Computed values

[r2SCAN meta-GGA] TaN [P-62m], (10-10) surface, 15.1 Å film: work function = 3.71 eV; vs measured: TaN (phase not stated): work function 4.3 eV (film, approximate, gate metal)
[DFT-LDA] TiFeI6 [R3, #146], freestanding sheet, layer count 1: work function = 5.44 eV
[SevenNet-0 (machine-learned potential)] MgScGaO4 [R3m, #160], (11-20) surface, thickness t = 4.9 Å: surface energy = 1.26 J/m2
[DFT (PBEsol)] SiC [P63/mmc], (10-10) surface, 5.0 Å film: electron affinity = 5.83 eV; vs measured: SiC (4H, P63mc): electron affinity 3.4 eV
[r2SCAN+rVV10] Na3SbO4 (sodium orthoantimonate) [P-43n, #218], Ge replacing Sb (Ge_Sb), 1-in-4 replacement (remark: doubtful: it includes the strain energy of another functional's geometry): substitution energy = 0.99 eV
[SevenNet-0 (machine-learned potential)] Co (cobalt) [Fd-3m, #227], (001) surface, thickness t = 7.5 Å: surface energy = 2.23 J/m2; vs measured: Co (phase not stated): mean surface energy 2.282 J/m² (high temperature, printed temperature unit doubtful)
[DFT-LDA] InAl2P2As [P3m1, #156], (11-20) surface, thickness t = 4.0 Å (remark: doubtful: it includes the strain energy of another functional's geometry): surface energy = 0.77 J/m2
[DFT (PBEsol)] Sc2InAl3N6 [P31m], (10-10) surface, 4.9 Å film: mean distance to the nearest neighbour = 1.902 Å, distance between the film's outermost nuclei = 3.514 Å, shortest distance between two atoms = 1.819 Å